First-principles data

We ran hybrid DFT (HSE06) on Pt3CoFe2 [P2/m, No. 10] (remark: doubtful: it includes the strain energy of another functional's geometry) and found that its E_f is -0.53 eV/atom. When Nb2Ta3V2C7 [R3m, No. 160] is calculated with hybrid DFT (HSE06), the E_f is -0.65 eV/atom.